Si (Fd3̄m), primary Si recoil, 144-atom simulation box at 0 K, one trajectory at recoil energy 14.3 eV, 4 bonded Si neighbours, knock-on along [-0.6 1 -0.49] at 18° to the direction towards one of them, Si atom 2.2 Å forward along the recoil axis and 0.7 Å off it by r²SCAN molecular dynamics => excess potential energy over the defect-free crystal at t = 3.43 fs 0.99 eV, excess potential energy over the defect-free crystal at t = 5.82 fs 3.12 eV, excess potential energy over the defect-free crystal at t = 8.52 fs 6.27 eV, excess potential energy over the defect-free crystal at t = 12.06 fs 7.36 eV, excess potential energy over the defect-free crystal at t = 17.61 fs 4.36 eV, excess potential energy over the defect-free crystal at t = 25.41 fs 5.42 eV
Si₃N₄, primary N recoil, single run in a 182-atom β-Si₃N₄ supercell at 0 K, 29.7 eV primary knock-on atom not on a threefold axis, with 3 Si nearest neighbours, launched along [-0.5 1 -0.5 -0.02], 62° from head-on with one of them, on a line missing the N atom 4.8 Å ahead by 0.0 Å by HSE06 on r²SCAN geometries (remark: not checked against measurements) => highest potential energy of any trajectory frame, referenced to the ideal crystal 25.01 eV
Al₂O₃, primary Al recoil, corundum-type, single 42.8 eV recoil event in a cell of 190 atoms at 0 K, primary knock-on atom bonded to 6 O, launched ~3° off [112̄0] and 29° off the vector to a bonded neighbour, aimed to miss the Al atom 4.8 Å ahead by 0.2 Å by r²SCAN molecular dynamics => excess potential energy over the defect-free crystal at t = 3.22 fs 4.76 eV, excess potential energy over the defect-free crystal at t = 5.19 fs 11.92 eV, excess potential energy over the defect-free crystal at t = 7.32 fs 13.55 eV, excess potential energy over the defect-free crystal at t = 10.71 fs 14.24 eV, excess potential energy over the defect-free crystal at t = 16.81 fs 21.24 eV, excess potential energy over the defect-free crystal at t = 24.56 fs 21.90 eV
Ge (Fd3̄m), primary Ge recoil, E_PKA = 9.95 eV, single run, coordination 4 Ge, 144-atom box, 0 K, recoil angle ≈3° to [1̄1̄1̄] and 69° to a PKA-to-neighbor bond vector, impact parameter b = 2.1 Å for Ge 4.2 Å ahead by DFT (r2SCAN) (remark: not checked against measurements) => highest potential energy of any trajectory frame, referenced to the ideal crystal 8.68 eV
SiGe (F4̄3m), primary Si recoil, 22.6 eV PKA bonded to 4 Ge, 144-atom supercell, 0 K, recoil along [1 1 0.17], 28° from the direction to a bonded neighbor, impact parameter 0.5 Å relative to the Si atom 3.9 Å ahead, single trajectory by r²SCAN molecular dynamics => excess potential energy over the defect-free crystal at t = 3.64 fs 1.56 eV, excess potential energy over the defect-free crystal at t = 5.53 fs 3.83 eV, excess potential energy over the defect-free crystal at t = 7.56 fs 7.13 eV, excess potential energy over the defect-free crystal at t = 11.11 fs 10.46 eV, excess potential energy over the defect-free crystal at t = 16.4 fs 5.74 eV, excess potential energy over the defect-free crystal at t = 25.16 fs 6.29 eV